DFT results

InAl11Sb12 (space group Cm) by DFT-HSE06 -> E_form 0.02 eV per atom
Co3MoTi2Si3 (space group Amm2) by PET-OMat-S (machine-learned potential) -> K_0 197 GPa